| Formula | Space group | Method | Average Cr Bader charge [e] | Average Co Bader charge [e] | Average Ir Bader charge [e] |
|---|---|---|---|---|---|
| Cr2CoIr5 | Amm2 | DFT-r2SCAN | 1.07 | 0.34 | -0.50 |